Calculated properties

crystal	space group	functional	self-consistent anisotropy field in PBEsol [T]	self-consistent magnetic hardness κ in PBEsol	self-consistent bound on the energy product in PBEsol [kJ/m³]	magnetisation μ0M in PBEsol [T]
tetragonal Fe3Ni4Al	I4/mmm, #139	DFT (PBEsol)	-0.296	0.00	0	1.22